Calculated properties

PBE run on Ca4AlBi [P4mm] finished: density of states within about 0.2 eV of the Fermi level = 0.727 states/eV per atom
MACE-MPA-0 (machine-learned potential) run on RuCo3PtSi10 [Imm2] finished: lowest optical phonon at the zone centre (negative if imaginary) = 50.50 cm⁻¹